compound  space group  system  functional  remark  result
reaction Ru(acac)2(CO)2* → Ru(CH3C(O)CC(CH3)O)(acac)(CO)2* + H* on Al-terminated RuAl(100) precovered with 4.3 C2H5 per nm²  -  1.61 nm² cell, acac: acetylacetonate  RPBE//rev-vdW-DF2  any barrier to entering the layer is left out  energy of the transition state relative to the gas-phase reactant 3.38 eV
boundary diffusion of Mg along the Σ5 (001) TGB in face-centered cubic Cu  -  -  RPBE  the same calculation in r2SCAN missed its lab check  migration barrier of the Mg interstitial or interstitialcy (along [310]) 0.77 eV; migration barrier of the Mg interstitial or interstitialcy (along [-130]) 0.76 eV
amorphous InGaZnO4 (cooled at 3 K/ps)  -  O atom (bonded to 1 In and 2 Ga; 3.45 Å from the defect) at interstitial H (charge +1; as a hydroxyl; nearest metals In at 2.6 Å, In at 2.6 Å, In at 2.6 Å, Zn at 2.7 Å and Zn at 3.0 Å)  DFT (r2SCAN)  not checked against measurements; a learned potential made the glass; without the cell's charged background, about 0.2 eV higher per unit of positive charge; with the core hole its sign may differ  initial-state O 1s binding-energy shift (relative to its element's mean in the defect-free film) 0.36 eV; initial-state O 1s binding-energy shift (relative to the same atom without the defect) 0.30 eV
the reaction SiH3Cl* → SiH3* + Cl* on Si-terminated C54-TiSi2(111) precovered with 3.9 (Cp) per nm²  -  1.82 nm² cell  harmonic transition-state theory on RPBE//rev-vdW-DF2  the layer has a lower arrangement that the search missed; the surface itself rearranges; DFT didn't follow the whole path; the reactant is unbound in this method, so this means little  log10 of the forward rate constant in s⁻¹ (200 °C) -4.8; log10 of the forward rate constant in s⁻¹ (300 °C) -2.0; log10 of the forward rate constant in s⁻¹ (400 °C) -0.1
the third transition state in the aqueous cleavage of the Si-O bond of Si(OSiH3)(OH)2-OSiH3 (a cluster model of SiO2) by H3PO4  -  2 further explicit waters, etchant at 1 mol/L, associative path; at this point: Si-O breaks  ωB97M-V/SMD//B3LYP-D4  -  Si-O Wiberg bond order (bond to the leaving group) 0.18; intrinsic atomic orbital charge on the central Si 1.92 e; intrinsic atomic orbital charge on the leaving O -0.88 e
As-doped ZnTe (F-43m, 5.6×10²⁰ cm⁻³, 3.12% of Te sites substituted)  -  periodic array of neutral dopants, at the undoped r2SCAN+rVV10 lattice, no spin-orbit coupling  LAK on r2SCAN geometries  not checked against measurements  number of free holes per dopant 1
amorphous In-Zn oxide (In:Zn = 1:2)  -  O atom (bonded to 2 In and 2 Zn; 3.87 Å from the defect) at an O vacancy holding one H (charge +1; as H on metal; the missing O was bonded to 3 In and 2 Zn; nearest metals Zn at 1.9 Å, In at 2.1 Å, In at 2.5 Å, In at 2.7 Å and Zn at 2.7 Å)  LAK on r2SCAN geometries  such values missed their lab check; a learned potential made the glass  quadrupole coupling C_Q of ¹⁷O 4.23 MHz
gas-phase dissociative ionization e⁻ + Co(NH2)(cod) → Co(NH2)⁺ + cod + 2 e⁻  -  cod: 1,5-cyclooctadiene  ωB97M-V//ωB97X-D3(BJ)  not checked against measurements  thermochemical threshold energy at 0 K 9.17 eV
amorphous Ga-Zn mixed oxide with a molar Ga-to-Zn ratio of 1:1  -  Zn atom (bonded to 4 O at 1.93 to 2.11 Å), defect-free, quenched sample 7  HSE06 on r2SCAN geometries  such values missed their lab check; a learned potential made the glass  quadrupole coupling C_Q of ⁶⁷Zn 39.2 MHz
the gas-phase protolysis VOCl3 + (CH3)2NNH2 → VO(CH3N(CH3)NH)Cl2 + HCl  -  -  transition-state theory with Eckart tunneling on PBE0-D3(BJ)//ωB97X-D3(BJ)  the same calculation in ωB97M-V missed its lab check on rates; overstated, as the saddle lies below the reactants  log10 of the rate constant in cm³ molecule⁻¹ s⁻¹ (100 °C, high-pressure limit) -13.8; log10 of the rate constant in cm³ molecule⁻¹ s⁻¹ (200 °C, high-pressure limit) -14.2; log10 of the rate constant in cm³ molecule⁻¹ s⁻¹ (300 °C, high-pressure limit) -14.4; log10 of the rate constant in cm³ molecule⁻¹ s⁻¹ (400 °C, high-pressure limit) -14.6
bare Ge(100), with buckled dimers (p(2×2))  -  band of the antisymmetric deformation of CH3 bonded to N (4 modes per cell) at the reacting site after the step SiMe3(NMe2) → SiMe3* + NMe2*, 1.3 nm² cell  DFT (PBEsol)  not checked against measurements; the product may have lower forms; rough, from few k-points  infrared intensity (per cell, summed over both in-plane directions) 300 km/mol
Al₂O₃ on InGaZnO₄ (both amorphous)  -  Zn atom (bonded to 4 O at 1.94 to 2.04 Å; 3.0 Å from the defect's centre; 6.7 Å into the amorphous InGaZnO4 from the other interface) at an O vacancy with added 2 H (charge +4; 6.3 Å into the amorphous InGaZnO4 from the interface) in a stack  PBEsol ΔSCF on HSE06 geometries  atoms' shifts narrowly missed their lab check; one small model of the interface; includes a wider rearrangement of the stack; an unsure alignment; the passivant doesn't stay bonded at the defect  core-level Zn 2p binding-energy shift (relative to the same atom without the defect) 0.74 eV; initial-state part of the Zn 2p shift (relative to the same atom without the defect) 0.87 eV; final-state (screening) part of the Zn 2p shift (relative to the same atom without the defect) -0.13 eV
Si(100)-(2×1), with one H on each dimer atom, after adding 5.1 HCl per nm²  -  one impact of a neutral 25 eV Ar atom, incident along the normal, aimed at a point 0.1 Å from the highest Si atom, on a line that passes 1.65 Å from Cl 1.1 Å above the top and 0.10 Å from Si at the top, slab at 0 K  r2SCAN molecular dynamics  not checked against measurements; one trajectory, not a mean  number of the slab's bonds left broken (between the atoms that remain, after relaxing) 3; number of new bonds in the slab (between the atoms that remain, after relaxing) 4
ZrSSe stacked AbC AcB on a ZrS₂ layer, its S side down and Se side up (S-Zr-Se)  -  sites lettered from the bottom, anions in capitals, strained to a common lattice  rev-vdW-DF2 with spin-orbit coupling  not checked against measurements  calculated band gap 0.39 eV
zinc-blende gallium(III) arsenide  F4̄3m  interstitial Zn diffusion, path: the lowest for long-range travel, charge 0  DFT (r2SCAN)  a rival form or path lies close; this method missed its lab check  migration volume (positive if pressure raises the barrier) 0.6 Å³; slope of the migration barrier with tensile biaxial strain in the (001) plane (minimum over orientations) -29 meV/%; slope of the migration barrier with tensile biaxial strain in the (001) plane (maximum over orientations) 49 meV/%; slope of the migration barrier with tensile strain under uniaxial stress along [110] (minimum over orientations) -21 meV/%; slope of the migration barrier with tensile strain under uniaxial stress along [110] (maximum over orientations) 31 meV/%
otherwise clean InN(10-10)  -  reaction NH2* → NH* + H* (decomposition of an adsorbed fragment; the group's H moves to a surface N atom that is three or more bonds from its site, and its N atom bonds to a surface In atom that is two bonds from its site) at two bonded surface atoms (In-NH2 and N-H), 1.61 nm² cell  r2SCAN+rVV10  the surface rearranged as it relaxed  length of the new H-N bond in the product 1.02 Å; length of the new N-In bond in the product 2.14 Å
a bilayer of PtSSe (Se-Pt-S from the bottom) on PtSe2 in AbC CaB stacking  -  sites lettered from the bottom, anions in capitals, strained to a common lattice  rev-vdW-DF2  not checked against measurements; sensitive to the choice of valence shells  energy relative to AbC AbC stacking 113.45 meV per unit cell; interlayer spacing between the facing atomic planes 3.712 Å
monoclinic ZrO2  P21/c  Y on Zr's site, charge +1, spin 1, about C1 symmetry, nucleus: O with 3 Zr at 2.07 to 2.14 Å, 5.01 Å from the atom with the most spin  hybrid DFT (HSE06)  a lower, rearranged state exists  net p spin on the atom (in its PAW sphere) 0.023 electrons
a shorted capacitor of tetragonal (P42/nmc) HfO2 (100) between Rh(110) electrodes  -  8 cation planes thick, clamped to the polar phase's lattice, pseudocubic indices, fourfold axis in the plane along the polar phase's long axis, fcc Rh strained to fit the film, abrupt single-domain model  r2SCAN+rVV10  not checked against measurements  out-of-plane zero-field polarization of the structure in the film's middle (counted from cubic fluorite) 7.2 μC/cm²; electric displacement field in the film's middle 6.8 μC/cm²; out-of-plane strain in the film's middle (relative to the bulk at the same in-plane lattice) 0.5 %
O adsorbed at the Si termination of IrSi(011) (b < a < c axis convention) in the presence of 2.5 pre-adsorbed OH per nm²  -  1.57 nm² cell  rev-vdW-DF2  -  net Bader charge on the adsorbate -1.29 e; work function change on adsorption 0.31 eV; highest harmonic wavenumber of the adsorbate 702 cm-1
amorphous In-Ga mixed oxide with a molar In-to-Ga ratio of 1:5  -  O atom (bonded to 1 In and 2 Ga at 1.86 to 2.17 Å), defect-free, quenched sample 8  HSE06 on r2SCAN geometries  such values missed their lab check; a learned potential made the glass  quadrupole coupling C_Q of ¹⁷O 4.55 MHz
m-hafnia  -  pair made of Si substituting for Hf and W substituting for Hf, charge +1, spin 1/2, about C1 symmetry, nucleus: O with 1 W at 1.99 Å and 2 Hf at 2.10 to 2.14 Å, 1.99 Å from the atom with the most spin  hybrid DFT (HSE06)  -  principal ¹⁷O hyperfine value (smallest in size) 6.68 MHz; principal ¹⁷O hyperfine value (middle in size) 9.08 MHz; principal ¹⁷O hyperfine value (largest in size) -10.0 MHz; core-polarization part of the isotropic ¹⁷O hyperfine coupling 2.74 MHz
slab model of the orthorhombic Pca21 HfO₂ (100) surface (free-standing, 6 cation layers)  -  polar axis c, 1×2 cell, bare, doped with 2 Dy for Hf and 1 O vacancy per 51 Å² cell, dopants in the second cation layer  PBEsol on r2SCAN+rVV10 geometries  the same calculation in r2SCAN+rVV10 missed its lab check; the doped film is only metastable with the dopants in the middle; includes a rearrangement of a face with the dopants in the middle  segregation energy from the film's middle (negative if favorable) -0.242 eV per Dy
F⁻ attack on Si(SiH₃)₃–H (molecular model of silicon) in water with rupture of the Si–H bond  -  2 further explicit waters, etchant at 1 mol/L, associative path  ωB97M-V/C-PCM//B3LYP-D4  this method missed its lab check  Gibbs energy barrier at 25 °C (largest rise from the reactants or any minimum reached first) 109.5 kJ/mol; log10 of the Eyring rate per bond in s⁻¹ (25 °C, 1 mol/L of etchant) -6.4